{"formula": "Hf3Ir3Co3AlIn2", "sg": "Imm2", "xc": "SevenNet-0 (machine-learned potential)", "ΔHf [eV/atom]": -0.6}
{"formula": "HgP2", "sg": "Pna21", "xc": "DFT (LDA)", "remark": "doubtful: it includes the strain energy of another functional's geometry", "ΔHf [eV/atom]": 0.0}